Computed values

CdZnSSe in P3m1, no. 156, +2.4% uniaxial strain along [0001]; DFT-LDA; mean electron effective mass 0.07 m_e
ordered CuCl₀.₂Br₀.₈ in I4/mmm, no. 139; r2SCAN meta-GGA; mean electron effective mass 0.22 m_e
Sc₃Ga₃WO₁₂ in R3, no. 146; revTPSS (remark: doubtful); mean electron effective mass 3.70 m_e
defect chalcopyrite CdAl₂S₄, +1.2% biaxial strain in the (110) plane; DFT (PBEsol); mean electron effective mass 0.26 m_e
3R-WS2 in R3m; PBEsol+D3(BJ); mean electron effective mass 0.47 m_e
AlB₃N₄ in P6̄m2, no. 187; PBE+D3(BJ); mean electron effective mass 0.87 m_e
Ga6AlP2As5 in R3m, +2% uniaxial strain along [0001], other dimensions held; DFT-LDA; mean electron effective mass 0.04 m_e
rock-salt RbBr in Fm3̄m, no. 225, +3% biaxial strain in the (110) plane, other dimensions held; r2SCAN meta-GGA; mean electron effective mass 0.40 m_e